| formula | system | functional | result |
|---|---|---|---|
| intermediate in the aqueous oxidation of the Si-Ge bond of SiH2(OH)-Ge(SiH3)3 (a cluster model of SiGe) by HO2⁻ | 3 further explicit waters, etchant at 1 mol/L, multistep oxidation; at this point: adduct | ωB97M-V/SMD//B3LYP-D4 | Si-Ge Wiberg bond order (bond to the leaving group) 0.56; intrinsic atomic orbital charge on the central Si 1.15 e; intrinsic atomic orbital charge on the leaving Ge -0.45 e |
| first reaction intermediate formed when HF breaks the Si-Ge bond of SiH₂F-GeH₃ (a model cluster for SiGe) in water | 3 further explicit waters, etchant at 1 mol/L, associative path; at this point: adduct | ωB97M-V/SMD//B3LYP-D4 | Si-Ge Wiberg bond order (bond to the leaving group) 0.94; intrinsic atomic orbital charge on the central Si 1.00 e; intrinsic atomic orbital charge on the leaving Ge 0.15 e |
| TS2 for cleavage of the Si–Ge bond of the SiGe model cluster Si(GeH₃)₂(OH)-GeH₃ by HF in water | 3 further explicit waters, etchant at 1 mol/L, associative path; at this point: Si-Ge breaks | ωB97M-V/SMD//B3LYP-D4 | Si-Ge Wiberg bond order (bond to the leaving group) 0.10; intrinsic atomic orbital charge on the central Si 1.15 e; intrinsic atomic orbital charge on the leaving Ge -0.37 e |
| the first transition state in the aqueous cleavage of the Si-Ge bond of SiH2(GeH3)-GeH3 (a cluster model of SiGe) by HF2⁻ | 3 further explicit waters, etchant at 1 mol/L, associative path; at this point: Si-F forms | ωB97M-V/SMD//B3LYP-D4 | Si-Ge Wiberg bond order (bond to the leaving group) 0.85; intrinsic atomic orbital charge on the central Si 0.50 e; intrinsic atomic orbital charge on the leaving Ge 0.07 e; Si-F Wiberg bond order (forming bond) 0.21 |